Computed values

In experiments on SrCu2O2 (I41/amd), the band gap is 3.3 eV (298 K). Calculations on the strontium copper oxide SrCu₂O₂ [#141] (compare: mixture) with PBEsol yield a band gap calculated with the PBEsol functional of 1.73 eV.
Calculations on strontium diazide [#70] (compare: mixture) with PBEsol yield a band gap calculated with the PBEsol functional of 3.63 eV.
Calculations on the lithium aluminum nitride Li₈AlN [#156] (compare: mixture) with PBEsol yield a band gap calculated with the PBEsol functional of 0.00 eV.
With PBEsol, we obtain for intermetallic SrBi [#194] (compare: mixture) a band gap calculated with the PBEsol functional of 0.00 eV.
Calculations on rhodium(III) oxide hydroxide [#160] (compare: structure) with PBEsol yield a band gap calculated with the PBEsol functional of 1.04 eV.
As measured, Mg3In (AuCu3 type, Pm-3m) has a band gap of 0 eV (a metal, no gap). Calculations on Mg3In [Fm-3m] (compare: structure) with PBEsol yield a band gap calculated with the PBEsol functional of 0.00 eV.
With PBEsol, we obtain for GeIY [#164] (compare: mixture) a band gap calculated with the PBEsol functional of 0.00 eV.
Calculations on Th5SbTe4 [I4/m] (compare: mixture) with PBEsol yield a band gap calculated with the PBEsol functional of 0.00 eV.